DFT results

At the hybrid DFT (HSE06) level, Bi at the Se position (next to 4 Cd) in Cd3Zn2Se3Te2 [No. 1] (site fraction 1/9) shows a calculated largest Eg near the Fermi energy of 0.895 eV and a calculated energy separation between the highest filled and lowest empty states of 0.000 eV. According to DFT (r2SCAN), Ba at the La position in LaPt2B [No. 153] (site fraction 1/9) has an a-axis lattice constant of 5.592 Å, a lattice constant c of 7.917 Å, an average bond length at the dopant site (14 nearest neighbors) of 3.213 Å and a change in average atomic volume of 0.542 %.